Computed values

Q: What does a mean-field microkinetic model on RPBE//rev-vdW-DF2 (worse than guessing on published processes) give for thermal ALD of MoSi2 on Mo/Si-terminated tetragonal MoSi2(110) from Mo(N(CH3)2)4, then Si3H8 (doses: 10 Pa for 2 s then 100 Pa for 10 s, with 5 s purges) (remark: this model missed its lab check; growth from the precursor alone may be false; the model has no sink for the precursor's carbon, so any that stays limits growth; saturation is unsure, as dense layers rebuild the surface; no growth of MoSi2; that may be false, as this functional puts deposition too far uphill)?
A: The net GPC (Mo, 400 °C) is 0.00 atoms/nm² and the net GPC (Si, 400 °C) is 0.00 atoms/nm².

Q: What does a mean-field microkinetic model on r2SCAN+rVV10//rev-vdW-DF2 (worse than guessing on published processes) give for thermal ALD of Mo on Mo(111) from MoCl5, then H2 (doses: 10 Pa for 2 s then 100 Pa for 10 s, with 5 s purges) (remark: this model missed its lab check; no growth of Mo; that may be false, as this functional puts deposition too far uphill)?
A: The net GPC (Mo, 400 °C) is -0.097 atoms/nm².

Task: estimate the result of a mean-field microkinetic model on optB88-vdW//rev-vdW-DF2 (worse than guessing on published processes) for Mo5Si3-on-Mo5Si3(110) thermal ALD (Si-terminated starting surface, MoO2Br2 pulse then SiH3CH3 pulse) (doses: 10 Pa for 2 s then 100 Pa for 10 s, with 5 s purges) (remark: this model missed its lab check; some by-products' volatility is assumed; saturation is unsure, as dense layers rebuild the surface; no growth of Mo5Si3, with solid C favoured; that may be false, as this functional puts deposition too far uphill).
Answer: net GPC (Mo, 100 °C) 0.00 atoms/nm², net GPC (Si, 100 °C) 0.00 atoms/nm², net GPC (Mo, 200 °C) 0.00 atoms/nm², net GPC (Si, 200 °C) 0.00 atoms/nm², net GPC (Mo, 300 °C) 0.00 atoms/nm² and net GPC (Si, 300 °C) 0.00 atoms/nm²